DFT results

When Cu$_3$Hg$_2$Pt [P$\bar{3}$m1, trigonal] is calculated with hybrid DFT (HSE06), the minimum optical phonon frequency ω$_{min}$ at the Γ point (imaginary modes negative) is 57.21 1/cm.
When AsGaInN [Pmn2$_1$, orthorhombic] is calculated with PET-OMat-S (machine-learned potential), the minimum optical phonon frequency ω$_{min}$ at the Γ point (imaginary modes negative) is 71.30 1/cm.
When Au2AgZn [P4/mmm] is calculated with DFT-PBEsol, the minimum optical phonon frequency ω$_{min}$ at the Γ point (imaginary modes negative) is 64.81 1/cm.
We ran EAM (force field) on L1₂-ordered AgPt$_3$ (ε_[001] = +0.8%, uniaxial) and found that its minimum optical phonon frequency ω$_{min}$ at the Γ point (imaginary modes negative) is 99.75 1/cm.
When ordered In$_{0.5}$Al$_{0.5}$Sb [R3m, rhombohedral] is calculated with optPBE-vdW, the minimum optical phonon frequency ω$_{min}$ at the Γ point (imaginary modes negative) is 28.70 1/cm.
We ran DFT-PBEsol on CGa$_2$Mn$_2$Y [P4/mmm, tetragonal] (ε_[100] = -3%, uniaxial) and found that its minimum optical phonon frequency ω$_{min}$ at the Γ point (imaginary modes negative) is 136.6 1/cm.
We ran hybrid DFT (HSE06) on Cr3Si-type PtTi$_3$ (under biaxial strain of +1% in the (111) plane) and found that its minimum optical phonon frequency ω$_{min}$ at the Γ point (imaginary modes negative) is 116.0 1/cm.
We ran PET-OMAD-S (machine-learned potential) on ordered Sc$_{0.4}$Ga$_{0.2}$Al$_{0.4}$N [R3m, rhombohedral] and found that its minimum optical phonon frequency ω$_{min}$ at the Γ point (imaginary modes negative) is 111.7 1/cm, its orientation-averaged phonon thermal conductivity at 300 K is 9.364 W/mK, its lattice contribution to the thermal conductivity normal to the c axis at 300 K is 11.13 W/mK, its lattice thermal conductivity κ$_L$ along c at 300 K is 5.833 W/mK and its κ$_l$,avg (300 K, no isotope scattering) is 9.392 W/mK.